Computed values

crystal, space group, system, method, ionization energy [eV]
Cu₂HgSSe₃Si, "Cm, No. 8", "(010) slab, Cu termination above Se, from the bulk band edges", hybrid DFT (HSE06), 5.95